We ran r²SCAN+SOC on the (100) surface of CaIrB [C2/m] (10.5 Å film) and found that its work function is 4.13 eV. We ran DFT (r2SCAN) on a (10-11)-oriented surface of RhPt2Sn4 intermetallic [R-3m] (7.2 Å thick film) and found that its surface energy is 0.88 J/m². When a neutral missing Al atom (VAl) (site 1 of 2) in In2Al2N3P [P3m1] (32-atom supercell) is calculated with DFT-PBEsol, the density of states within about 0.4 eV of the Fermi level is 0.189 states/eV per atom. We ran DFT-PBEsol on ordered Sr2InAu3Sn0.5Ge3.5 [I-42m] and found that its volume is 22.0 Å³ per atom. When Mn6Sn2CN [C2/m] is calculated with hybrid DFT (HSE06) (remark: doubtful: it relaxed to a cell whose proportions differ from the given one's by over 8%), the magnetic moment is 2.46 μB per atom. We ran MS1 on a neutral Nb-on-Ta antisite (NbTa) in TaNb2Mn3 intermetallic [P4/mmm] (relative to the pure elements, supercell of 24 atoms) (remark: doubtful: it includes the strain energy of another functional's geometry) and found that its formation energy is 0.26 eV. When a (11-20)-oriented surface of calcium gold antimonide (CaAuSb) [P63mc] (9.3 Å thick film) is calculated with DFT-PBEsol (remark: doubtful: the gap is so narrow that the bands may be crossed or inverted), the calculated band gap is 0.10 eV. When a neutral Sb-on-Ga antisite (SbGa) (site 1 of 3) in In3Ga3As4Sb2 [Pmm2] (relative to the pure elements, supercell of 24 atoms) is calculated with PET-MAD-S 1.6 (machine-learned potential), the formation energy is 2.15 eV. We ran HSEsol on a neutral missing Zr atom (VZr) (next to 3 C) in Zr3AlCN [P-3m1] (36-atom supercell) and found that its density of states within about 0.4 eV of the Fermi level is 0.348 states/eV per atom. We ran PET-OMAD-S (machine-learned potential) on a neutral missing Ga atom (VGa) in Ta2IrGa3 intermetallic [P63/mmc] (relative to the pure elements, supercell of 36 atoms) and found that its formation energy is 1.17 eV. We ran DFT (r2SCAN) on Bi substituting for Te (BiTe) (4-fold site) in SnAsTe3 [P-1] (1 of 18 replaced) and found that its mean distance from the doped site to its 4 nearest neighbours is 3.100 Å. When the (11-20) surface of GdZnPO [R-3m] (5.8 Å film) is calculated with hybrid DFT (HSE06), the ionization energy is 4.49 eV. We ran r²SCAN+rVV10 on a (100)-oriented surface of WPtCu intermetallic [P4/nmm] (6.9 Å thick film) and found that its density of states within about 0.2 eV of the Fermi level is 0.624 states/eV per atom. When a (100)-oriented surface of scandium niobium oxide (ScNbO4) [C2/m] (12.3 Å thick film) is calculated with hybrid DFT (HSE06), the ionization energy is 8.56 eV. When Zn substituting for Pd (ZnPd) (site 2 of 4) in MgHf2Pd9 intermetallic [P4/mmm] (1 of 18 replaced) is calculated with DFT (r2SCAN), the substitution energy is 0.25 eV. When N substituting for O (NO) (next to 1 Sn) in calcium tin oxide (CaSnO3) [P21/c] (1 of 24 replaced) is calculated with r²SCAN-L, the net spin moment of the cell is 1 μB and the largest spin moment on one atom is 0.579 μB. When ordered Mg0.4Cd0.6Se0.2S0.2Te0.6 [C2221] is calculated with DFT (r2SCAN), the volume is 31.2 Å³ per atom. When Ta substituting for vanadium (Ta_V) in silver vanadium telluride (Ag3VTe4) [Pmn21] (1 of 4 replaced) is calculated with r²SCAN+D3(BJ)-ATM, the calculated widest gap near the Fermi level is 0.270 eV and the calculated gap between filled and empty levels is 0.270 eV. We ran r²SCAN+rVV10 on a neutral As-on-Sb antisite in Al6As5Sb [Pmm2] (48-atom cell, from the pure elements) and found that its formation energy is -0.88 eV. When a (101)-oriented surface of Ca5Zn4Ga intermetallic [P4/mmm] (10.6 Å thick film) is calculated with hybrid DFT (HSE06), the work function is 3.05 eV. When a neutral Lu vacancy in LuNbN2 [P63/mmc] (32-atom cell, from the pure elements) is calculated with vdW-DF2 (remark: doubtful: it includes the strain energy of another functional's geometry), the formation energy is 3.23 eV. When a (110)-oriented surface of RhCoZnSn intermetallic [F-43m] (6.4 Å thick film) is calculated with DFT (r2SCAN) (remark: doubtful), the magnetic moment is 0.40 μB per atom. When the (001) surface of cotunnite PbCl2 [Pnma] (10.0 Å film) is calculated with PET-MAD-S 1.6 (machine-learned potential), the surface energy is 0.32 J/m². When neutral interstitial O (O_i) in HfIrRh2 intermetallic [P4/mmm] (relative to the pure elements, supercell of 32 atoms) is calculated with DFT (r2SCAN), the formation energy is -0.56 eV. When MgPt2Ni [I4/mmm] is calculated with r²SCAN+rVV10, the magnetic moment is 0.34 μB per atom. When Pd7Cu intermetallic [Fm-3m] is calculated with HSE03, the density of states within about 0.4 eV of the Fermi level is 1.034 states/eV per atom. We ran DFT-PBEsol on a neutral missing Ti atom (VTi) (11-fold site) in titanium cobalt selenide (Ti6CoSe2) [P31m] (27-atom supercell) and found that its density of states within about 0.4 eV of the Fermi level is 0.876 states/eV per atom. When an isolated sheet of vanadium tin selenide (V2Sn3Se10) [C2/m] (1L) is calculated with DFT (r2SCAN), the density of states within about 0.2 eV of the Fermi level is 0.293 states/eV per atom, the spin polarisation near the Fermi level is 73.74 % and the largest spin moment on one atom is 1.332 μB. We ran hybrid DFT (HSE06) on a (010)-oriented surface of silver zinc gallium selenide (AgZnGaSe3) [Cm] (8.0 Å thick film) and found that its calculated smallest direct gap is 2.486 eV. We ran BEEF-vdW on LaPt3Al2 [P6/mmm] and found that its density of states within about 0.4 eV of the Fermi level is 0.398 states/eV per atom. When a (100)-oriented surface of V2In intermetallic [I4/mmm] (7.9 Å thick film) is calculated with DFT (LDA) (remark: doubtful: it includes the strain energy of another functional's geometry), the surface energy is 2.41 J/m². When BaMg2As2O8 [R-3] is calculated with HISS, the calculated widest gap near the Fermi level is 7.154 eV and the calculated gap between filled and empty levels is 7.154 eV.